Calculated properties

Calculations on the point defect Pd_{Hf} in monoclinic HfO₂ (net spin 1 μB at charge -3 and 0 μB at charge -4) with HISS (remark: it has rearranged away from the named sites; a lower electronic state was found; the host also self-traps holes; such values missed their lab check) yield a vertical optical emission energy, defect to valence band, charge -4 before capture of 3.67 eV.

With HSE06 hybrid DFT, we obtain for Os on Si's site in beta-Si3N4 [P63/m] (net spin 1 μB at charge -1 and 0 μB at charge -2, in a metastable form at charge -2) (remark: one charge is never the lowest (negative U); a lower electronic state was found; such energies were too low in their lab check) an E_em for electron capture at q = -1 (vertical, if radiative) of 0.44 eV, an optical ionization energy (vertical) for electron detrapping from charge -2 of 1.97 eV, a vertical optical emission energy, defect to valence band, charge -2 before capture of 3.80 eV and a vertical optical ionization energy, hole to the valence band, initial charge state -1 of 5.33 eV.

Calculations on the point defect Hᵢ in 4H-SiC [P6₃mc] (net spin 1 μB at charge 0 and 0 μB at charge -1, in a metastable form at charge -1) with HSE06 hybrid DFT (remark: one charge is never the lowest (negative U); such energies were too low in their lab check) yield an E_em for electron capture at q = 0 (vertical, if radiative) of 1.19 eV, an optical ionization energy (vertical) for electron detrapping from charge -1 of 2.54 eV, a vertical optical emission energy, defect to valence band, charge -1 before capture of 0.60 eV and a vertical optical ionization energy, hole to the valence band, initial charge state 0 of 1.96 eV.

With DD-r²SCAN, we obtain for the point defect Pd_{Si} in diamond cubic Si (net spin 0 μB at charge 0 and 1 μB at charge -1) (remark: the spin is unsure; such values missed their lab check) an E_em for electron capture at q = 0 (vertical, if radiative) of 0.15 eV, an optical ionization energy (vertical) for electron detrapping from charge -1 of 0.44 eV, a vertical optical emission energy, defect to valence band, charge -1 before capture of 0.71 eV and a vertical optical ionization energy, hole to the valence band, initial charge state 0 of 1.00 eV.